Calculated properties

* Ti<sub>2</sub>Rh (I4/mmm), zinc incorporated on the rhodium sublattice (Zn<sub>Rh</sub>), sublattice concentration 1/9: PET-MAD-S 1.6 (machine-learned potential) substitution energy 1.56 eV
* Sr<sub>5</sub>CaO<sub>6</sub>(010) slab (C2/m), 10.8 Å slab: rigid-ion Morse (force field) surface energy 1.08 J/m²
* Bi<sub>4</sub>Sb<sub>2</sub>S<sub>2</sub>Te<sub>7</sub> (P1), tin incorporated on the bismuth sublattice (Sn<sub>Bi</sub>) (site 3 of 4), sublattice concentration 1/8: LDA calculated widest gap near the Fermi level 0.239 eV, calculated gap between filled and empty levels 0.000 eV
* Ca4Ag3Ge (R-3m), neutral Ag-on-Ge antisite, 32-atom cell, from the pure elements: HSE06 (remark: doubtful: it includes the strain energy of another functional's geometry) formation energy 0.96 eV